Simulation summary

With PET-OMat-S (machine-learned potential), we obtain for the (010) surface of Ge2STe (Cm) (6.0 Å film) a surface energy σ of 0.3 J/m².